Simulation summary

HSE06 gives N on O's site near the interface of SiO2 on the polar faces of GaN (0.7 Å into the amorphous SiO2 from interface 1, the Ga face, (0001), of GaN against SiO2, at a site bonded to 2 Ga + 1 Si) (remark: one site in one model; this method missed its lab check) a vertical transition level relative to the valence band maximum of GaN, q = 0 → -1 of 3.01 eV, an E(q = -1, geometry of q = 0) − E(q = -1, relaxed geometry) of 1.07 eV, a vertical transition level relative to the valence band maximum of GaN, q = -1 → 0 of 0.92 eV, an E(q = 0, geometry of q = -1) − E(q = 0, relaxed geometry) of 1.02 eV and a mass-weighted displacement ΔQ between charge states 0 and -1 of 2.7 amu^½ Å.

HSE06 predicts that a Ga vacancy near the interface of a HfO₂ layer on a GaN(0001) substrate (0.9 Å deep in GaN from interface 1, the Ga-polar (0001) face of GaN in contact with HfO₂, coordinated by 3 N and 1 O) (remark: one site in one model; the defect moves or rebonds away from this site; includes a wider rearrangement of the stack; not converged with the cell's size; this method missed its lab check; includes rebonding) has a vertical transition level relative to the valence band maximum of GaN, q = +2 → +1 of 3.82 eV, an E(q = +1, geometry of q = +2) − E(q = +1, relaxed geometry) of 1.94 eV, a vertical transition level relative to the valence band maximum of GaN, q = +1 → +2 of 0.67 eV, an E(q = +2, geometry of q = +1) − E(q = +2, relaxed geometry) of 1.20 eV and a mass-weighted displacement ΔQ between charge states +2 and +1 of 28.4 amu^½ Å.

HSE06 predicts that an Al vacancy near the interface of pseudomorphic Al₀.₅Ga₀.₅N on GaN(0001) (3.5 Å from interface 2 into the Al₀.₅Ga₀.₅N facing the N-polar (0001̄) face of GaN, bonded to 4 N) (remark: one site in one model; this method missed its lab check) has a vertical transition level relative to the valence band maximum of GaN, q = 0 → -1 of 1.90 eV, an E(q = -1, geometry of q = 0) − E(q = -1, relaxed geometry) of 0.65 eV, a vertical transition level relative to the valence band maximum of GaN, q = -1 → 0 of 0.69 eV, an E(q = 0, geometry of q = -1) − E(q = 0, relaxed geometry) of 0.56 eV and a mass-weighted displacement ΔQ between charge states 0 and -1 of 2.0 amu^½ Å.

HSE06 gives gallium vacancy near the heterointerface of pseudomorphic Al₀.₂₅Ga₀.₇₅N grown on GaN(0001) (GaN side of interface 2, the N-face (0001̄) of GaN facing Al₀.₂₅Ga₀.₇₅N, 1.6 Å in, 4 N neighbours) (remark: one site in one model; a metastable level; the defect moves or rebonds away from this site; this method missed its lab check; includes rebonding) a vertical transition level relative to the valence band maximum of GaN, q = +3 → +2 of 2.06 eV, an E(q = +2, geometry of q = +3) − E(q = +2, relaxed geometry) of 1.06 eV, a vertical transition level relative to the valence band maximum of GaN, q = +2 → +3 of -0.24 eV, an E(q = +3, geometry of q = +2) − E(q = +3, relaxed geometry) of 1.24 eV and a mass-weighted displacement ΔQ between charge states +3 and +2 of 14.4 amu^½ Å.